Within PBEsol, Ba4Ni7PtP12 (space group P-1) is found to have a ΔH_mix relative to BaPt₂P₃ (P21/c) and BaNi₂P₃ (P21/c) of 1.631 meV atom⁻¹.

Substitutional W on the Si site in tribarium silicate (space group I4/mcm) (1 in 4) was studied in HSE06, where its theoretical largest E_g near the Fermi energy equals 2.441 eV and its theoretical HOMO-LUMO energy gap ΔE_HL equals 2.441 eV.

Substitutional Ti on the Sc site in Sc₄Zr (space group C2/m) (1 in 24) was studied in r2SCAN+SOC, where its average DOS within approximately ±0.4 eV of the Fermi level equals 1.459 states/eV per atom.

Within PBEsol, the (112̄0) surface of ordered Mg₀.₂₅Zn₀.₇₅Te (space group P3m1) (10.8 Å film) is found to have a surface formation energy of 0.28 J/m2.

Within PET-OMat-S (machine-learned potential), Au₂InSb (space group Pm) (remark: doubtful: it relaxed to a cell whose proportions differ from the given one's by over 8%) is found to have a volume of 22.8 Å³ per atom.

Within r2SCAN, a neutral vacancy on the Se sublattice (site 1 of 5) in a sheet of Zr₄SnSe₁₀ (30-atom cell) is found to have a distance between the outermost atomic planes of 3.685 Å, a mean outward relaxation of the nearest neighbours around the defect of 0.498 Å and a maximum atomic displacement in the host lattice of 0.660 Å.

Within r2SCAN, a neutral Nb-on-W antisite in LiNbWO6 (space group P-421m) (36-atom cell, from the pure elements) (remark: doubtful: two programs disagree under PBEsol) is found to have a ΔE_f of 0.55 eV.

Experiment gives Sc2S3 (Fddd) a band gap of 2.8 eV. Within optB86b-vdW, scandium sesquisulfide (space group C2/c) is found to have a theoretical minimum vertical band gap of 1.174 eV.

TiRh5Zn2 (space group I4/mmm) was studied in SOGGA, where its average DOS within approximately ±0.4 eV of the Fermi level equals 0.679 states/eV per atom.

Substitutional Fe on the Pt site (next to 11 Cu and 1 Pt) in Pt₃Cu₈ (space group C2/m) (1 in 9) was studied in r2SCAN, where its cell length a equals 8.191 Å, its unit-cell edge length b equals 3.706 Å, its lattice constant c equals 9.446 Å, its mean distance between the dopant and its 12 nearest neighbours equals 2.586 Å and its change in average atomic volume equals -0.600 %.

A (110) film of Ti3WRu2 (about 9 Å thick, with Pt for the outermost Ru) was studied in PBEsol, where its workfunction equals 4.57 eV.

InAl₃P₂As₂ (space group P3m1) was studied in DD-r2SCANH, where its theoretical largest E_g near the Fermi energy equals 2.513 eV and its theoretical HOMO-LUMO energy gap ΔE_HL equals 2.513 eV.

A neutral vacancy on the As sublattice (site 5 of 5) in Ga₄Al₂PAs₅ (space group Pm) (24-atom cell, from the pure elements) was studied in mBEEF (remark: doubtful: it includes the strain energy of another functional's geometry), where its ΔE_f equals 4.40 eV.

A (112̄0) slab of BaAlSnH (about 11 Å thick (on the ordered crystal's own axes), with I for the outermost H) was studied in r2SCAN, where its theoretical E_gap equals 0.60 eV.

The (100) surface of Zr₂Sb (space group I4/mmm) (10.2 Å film) was studied in r2SCAN+SOC, where its average DOS within approximately ±0.2 eV of the Fermi level equals 0.953 states/eV per atom.

Within RPA@PBEsol, FeCo₃B₂ (space group Fmm2) (remark: doubtful: it includes the strain energy of another functional's geometry) is found to have a ΔH_mix relative to Fe₂B (I4/mcm) and Co₂B (I4/mcm) of -4.342 meV atom⁻¹.

The (11-20) surface of ZrInSeS (space group R3m) (7.2 Å film) was studied in r2SCAN, where its workfunction equals 4.13 eV.

The (010) surface of RuSbAs (space group P2₁/c) (12.8 Å film) was studied in HSE06, where its theoretical minimum vertical band gap equals 0.665 eV.

TaWS₃Se (space group Pm) was studied in MACE-MPA-0 (machine-learned potential) (remark: doubtful: it includes the strain energy of another functional's geometry), where its E_f equals -0.86 eV per atom.

Within PBEsol, InGa3AlP5 (space group Imm2) is found to have a softest optical mode frequency at q = 0 (negative if unstable) of 62.37 1/cm.

Within PET-MAD-S 1.6 (machine-learned potential), substitutional Zn on the Al site (site 2 of 2) in In₃GaAl₂As₆ (space group Pm) (1 in 4) is found to have an energy of substitution of 0.90 eV.

Within vdW-DF2, substitutional Br on the Te site in V₂Te (space group P4/nmm) (1 in 8) is found to have an energy of substitution of -0.42 eV.

CsAlBiH (space group P3m1) was studied in HSE06, where its volume equals 30.4 Å³ per atom.

In substituting for Zr in Zr2Si (space group I4/mcm) (1 in 16) was studied in r2SCAN+SOC, where its average DOS within approximately ±0.4 eV of the Fermi level equals 0.566 states/eV per atom.

The (11-20) surface of TaWMo4Al2 (space group R-3m) (4.4 Å film) was studied in HSE06 (remark: doubtful: it includes the strain energy of another functional's geometry), where its surface formation energy equals 2.41 J/m2.

The (11-20) surface of Zn3S2Se (space group P3m1) (5.8 Å film) was studied in PBEsol+D3(BJ), where its ionisation energy equals 5.91 eV.

Within HSE12s, the (110) surface of Ba₃Pd₂Ge₄ (space group C2/m) (4.0 Å film) is found to have a theoretical E_gap of 0.16 eV.

Within PBEsol+DMFT, Co₅Al (space group P6̄2m) is found to have a highest long-lived on-site d-electron moment in the paramagnetic (PM) phase of 0.673 μB and a max. instantaneous d moment of 1.564 μB.

The (101) surface of Hf₄NiSn (space group P4/mcc) (8.4 Å film) was studied in r2SCAN, where its nearest-neighbor distance averaged over all atoms equals 2.660 Å, its distance between the top and bottom atomic planes of the slab equals 7.233 Å and its shortest nearest-neighbor distance equals 2.503 Å.

Within r2SCAN, substitutional F on the S site (site 3 of 4) in 8H-zinc sulphide (12.5% F) is found to have a cell length a of 3.805 Å, a lattice constant c of 24.43 Å, a mean distance between the dopant and its 4 nearest neighbours of 2.208 Å and a change in average atomic volume of -2.278 %.

Within BLYP, the (11-20) surface of CaMgAu2 (space group R-3m) (7.0 Å film) is found to have a workfunction of 2.30 eV.

Within r2SCAN+SOC, the (110) surface of MgSc₂Ir (space group P4/mmm) (13.2 Å film) is found to have an average DOS within approximately ±0.2 eV of the Fermi level of 0.596 states/eV per atom.